{"formula": "GaAlNP", "sg": "P3m1", "xc": "PBEsol", "frequency of the lowest Γ-point optical mode (negative values denote imaginary frequencies) [cm⁻¹]": 118.3}
{"formula": "CuIn2GeO6", "sg": "P-6m2", "case": "+1.5% biaxial strain parallel to (11-20)", "xc": "LDA", "unit cell dimension a [Å]": 3.417, "c [Å]": 11.56, "ρ [g/cc]": 6.676, "mean nearest-neighbour (NN) spacing [Å]": 1.937, "shortest center-to-vertex distance in the In coordination polyhedron [Å]": 2.093, "maximum first-shell bond length around indium [Å]": 2.380}
{"formula": "HfMoN2", "sg": "P-6m2", "case": "under biaxial strain of -4.5% in the (0001) plane, other dimensions fixed", "xc": "PBE", "calculated band gap Eg [eV]": 0.00}
{"formula": "TiVO4", "case": "sheet, -0.8% in-plane biaxial strain", "xc": "PBEsol", "vacuum work function [eV]": 6.23}